Cl/AlN(10-10) with 13.0 Cl atoms nm⁻² adsorbed on the originally clean surface, reaction HCl(g) → Cl(surface) + 1/2 H2(g), surface unit cell of 0.93 nm² by HSE06//r2SCAN+rVV10 (remark: not checked against measurements; a rebuilt layer, which a real surface needn't reach) → mean reaction energy (from zero up to this coverage) -0.19 eV